According to HSE06 hybrid DFT, CuAgSb2O4 (Pmn2_1, orthorhombic) has a calculated band gap of 1.27 eV. According to r²SCAN+SOC, InAl4P2As3 (I-4m2, tetragonal) has a volume of 22.9 Å³/atom. At the GGA-PBEsol level, strontium uranium cadmium oxide (Sr2UCdO6) (Fm-3m, cubic) (remark: doubtful) shows a hole mass (harmonic mean over directions) of 1.144 m_e. At the DD-r²SCANH level, lithium thorium arsenide (Li2ThAs2) (P-3m1, trigonal) shows a calculated band gap of 1.77 eV. According to HISS, silver gallium sulfide (AgGaS2) (P3m1, trigonal) ([11-20] axis strained uniaxially by +1.5%) has a calculated band gap of 2.03 eV. Measurements on unstrained AgGaS2 (chalcopyrite, I-42d) find a band gap of 2.7 eV (298 K). At the MACE-MPA-0 (machine-learned potential) level, trirutile ZnTa2O6 shows an elastic constant C44 of 75.51 GPa, a Poisson's ratio (Hill average) of 0.301, a longitudinal speed of sound in a polycrystal of 6.005 km/s, a transverse speed of sound in a polycrystal of 3.206 km/s and an elastic Debye temperature of 467.1 K. According to SevenNet-0 (machine-learned potential), the Mn-Au-In compound MnAu3In (P2_1/m, monoclinic) has a volume of 18.3 Å³/atom. According to TM, the K-Hg-Bi compound KHg4Bi3 (P4/mmm, tetragonal) has a density of states within about 0.2 eV of the Fermi level of 0.382 states/eV per atom.